Calculated properties

At the DFT (PBEsol) level, the (101) surface of CoSn2 in I4/mcm (8.2 Å film) shows a mean distance to the nearest neighbour of 2.578 Å, a distance between the film's outermost nuclei of 6.787 Å and a shortest distance between two atoms of 2.522 Å. According to DFT (r2SCAN), the ordered In$_{0.25}$Ga$_{0.75}$As$_{0.5}$Sb$_{0.5}$(11$\bar{2}$0) surface in #156 (thickness t = 6.4 Å) has a mean distance to the nearest neighbour of 2.524 Å, a distance between the film's outermost nuclei of 5.182 Å and a shortest distance between two atoms of 2.413 Å. According to DFT (PBEsol), the BiLi$_{2}$NbO$_{6}$(11$\bar{2}$0) surface in #148 (thickness t = 7.8 Å) has a mean distance to the nearest neighbour of 1.938 Å, a distance between the film's outermost nuclei of 7.125 Å and a shortest distance between two atoms of 1.769 Å. At the DFT (PBEsol) level, the Mg$_{2}$S$_{3}$Sn(010) surface in #71 (thickness t = 8.2 Å) shows a mean distance to the nearest neighbour of 2.611 Å, a distance between the film's outermost nuclei of 5.764 Å and a shortest distance between two atoms of 2.521 Å.